Computed values

rev-vdW-DF2 gives H4CuO2Cl2 (Pmna) (at 7.5 GPa) (remark: doubtful: the gap is so narrow that the bands may be inverted) a hole effective mass (harmonic mean over directions) of 2.937 m₀.